Simulation summary

CuRh4Sr2Sb3 (#115), neutral V_{Sr}, 30-atom supercell, elemental reference states
functional: PET-OMat-S (machine-learned potential)
formation energy E_f: 3.2 eV

Al2CuAu7 (#139), neutral V_{Al}, 30-atom supercell, elemental reference states
functional: MACE-MPA-0 (machine-learned potential)
formation energy E_f: 1.5 eV

Zn2HgCdSe4 (#6), neutral V_{Zn} (site 2 of 2), 32-atom supercell, elemental reference states
functional: HSE06
remark: doubtful: it includes the strain energy of another functional's geometry
formation energy E_f: 4.1 eV

Cd2HgZn2Te5 (Cm), neutral Zn vacancy (site 1 of 2), 30-atom cell, from the pure elements
functional: PBEsol
remark: doubtful: it relaxed to a cell whose proportions differ from the given one's by over 8%
formation energy E_f: 2.0 eV

WSTe (#8), neutral Te_{S} (site 4 of 4), 24-atom supercell, elemental reference states
functional: BEEF-vdW
remark: doubtful: it includes the strain energy of another functional's geometry
formation energy E_f: 1.2 eV

HfNi11P (C2/m), neutral Ni vacancy (next to 8 Ni and 2 P), 26-atom cell, from the pure elements
functional: HSE06
remark: doubtful: it includes the strain energy of another functional's geometry
formation energy E_f: 0.4 eV

ordered Sn0.1Ge0.1Si0.8 (#1), neutral Si_{i}, 30-atom supercell, elemental reference states
functional: vdW-DF-cx
remark: doubtful: it includes the strain energy of another functional's geometry
formation energy E_f: 3.5 eV

ordered Cs0.5Na0.5C (#57), neutral V_{C} (5-fold site), 32-atom supercell, elemental reference states
functional: LDA
remark: doubtful: it includes the strain energy of another functional's geometry
formation energy E_f: 3.5 eV